Relaxed structures from a DFT study of the gas-phase silylation ZrF4 + SiHCl3 → Zr(SiCl3)F3 + HF

They can include metastable forms and fragments. Learned potentials proposed many of the starting structures.

The products' complex (3 Cl, 4 F, 1 H, 1 Si and 1 Zr atoms, singlet), relaxed in ωB97X-D3(BJ):
10
pbc="F F F"
Zr -0.476 -1.23 0.615
F -0.134 -1.037 2.466
F -0.643 -0.895 -1.681
F -2.363 -1.378 0.509
F 0.585 -2.715 0.102
Cl -0.39 2.838 1.05
Si 0.607 1.277 0.185
H -0.292 -0.038 -1.993
Cl 0.519 1.699 -1.904
Cl 2.587 1.48 0.653

An intermediate (3 Cl, 4 F, 1 H, 1 Si and 1 Zr atoms, singlet), relaxed in ωB97X-D3(BJ):
10
pbc="F F F"
Zr 1.151 -0.064 -0.709
F 2.727 -0.057 0.337
F 1.457 1.337 -1.931
F 0.384 -1.618 0.927
F 1.333 -1.604 -1.791
Cl -1.463 -0.107 -1.174
Si -1.849 0.267 1.019
H -0.472 -1.415 1.341
Cl 0.017 1.536 1.082
Cl -3.284 1.725 0.899
